DFT results

gaseous SiCl3(NH3), name: amminetrichlorosilicon; ωB97M-V//ωB97X-D3(BJ); Cl 3p character of the added electron's orbital in the dissociated anion: 36 %; Si 3s character of the added electron's orbital in the dissociated anion: 32 %; Si 3p character of the added electron's orbital in the dissociated anion: 28 %; rms radius of the added electron's orbital after fragmentation of the anion: 2.0 Å